First-principles data

Within harmonic transition-state theory on r2SCAN+rVV10//rev-vdW-DF2, the reaction Al(N(CH3)2)3* → Al(N(CH3)2)2* + N(CH3)2* on Al-terminated θ-CuAl2(001) precovered with 2.2 acac per nm² (1.83 nm² cell, acac: acetylacetonate) (remark: the same calculation in rev-vdW-DF2 missed its lab check on clean surfaces' barriers; the surface itself rearranges; the layer rearranges into a higher form than its reference, and a lower one may exist; the layer has a lower arrangement that the search missed; may be too fast, as any rise to the separated fragments isn't counted) is found to have a 200 °C forward rate constant, log10(k/s⁻¹) of -3.6, a 300 °C forward rate constant, log10(k/s⁻¹) of -0.7 and a 400 °C forward rate constant, log10(k/s⁻¹) of 1.4.

the step NH3* → NH2* + H* on hfac-precovered Ir(211) (1.6 hfac/nm²) (1.82 nm² cell, hfac: hexafluoroacetylacetonate) was studied in harmonic transition-state theory on rev-vdW-DF2 (remark: this method missed its lab check on clean surfaces' barriers), where its 200 °C forward rate constant, log10(k/s⁻¹) equals 2.4, its 300 °C forward rate constant, log10(k/s⁻¹) equals 4.3, its 400 °C forward rate constant, log10(k/s⁻¹) equals 5.6 and its base-10 logarithm of the per-site reverse rate constant in s⁻¹ at 300 °C and unit coverages equals 0.7.

CNH* → NH* + C* on Al/Ru-terminated RuAl(110) was studied in harmonic transition-state theory on optB88-vdW//rev-vdW-DF2 (remark: the same calculation in rev-vdW-DF2 missed its lab check on barriers), where its 200 °C forward rate constant, log10(k/s⁻¹) equals 1.6, its 300 °C forward rate constant, log10(k/s⁻¹) equals 3.4, its 400 °C forward rate constant, log10(k/s⁻¹) equals 4.6 and its base-10 logarithm of the per-site reverse rate constant in s⁻¹ at 300 °C and unit coverages equals -1.1.

Within harmonic transition-state theory on optB88-vdW//rev-vdW-DF2, the reaction Ru(Me-amd)2(CO)2* + O* → Ru(Me-amd)(CO)2* + CH3NC(CH3)(O)NCH3* on Ru(0001) (Me-amd: N,N'-dimethylacetamidinate) (remark: the same calculation in rev-vdW-DF2 missed its lab check on barriers; the saddle is only one stage's, and another may be higher; the barrier may be far too high, as the path may not begin at the reactant's lowest pose; DFT didn't follow the whole path) is found to have a log10 of the forward rate constant in site⁻¹ s⁻¹ at 200 °C and unit coverages of -11.8, a log10 of the forward rate constant in site⁻¹ s⁻¹ at 300 °C and unit coverages of -7.5 and a log10 of the forward rate constant in site⁻¹ s⁻¹ at 400 °C and unit coverages of -4.5.